{"formula": "low-density amorphous structure of InGaZnO₄ at 4.75 grams per cubic centimetre", "case": "H atom (of a hydroxyl; nearest O at 1.009 and 1.58 Å; its O has Ga at 1.85 Å (which has 4 O), In at 2.40 Å (5 O), In at 2.46 Å (5 O)) at interstitial H (charge -1; as a hydroxyl; nearest metals Ga at 2.4 Å, Zn at 2.5 Å, In at 2.5 Å, Zn at 3.0 Å and In at 3.0 Å)", "xc": "r²SCAN", "remark": "such values missed their lab check, which had only other elements; a learned potential made the glass; it may ionize in a larger cell; metals trap two of the electrons, and in HSE06 such forms are almost never as stable as charge +1", "C_Q(²H) [MHz]": 0.170, "ηQ": 0.07}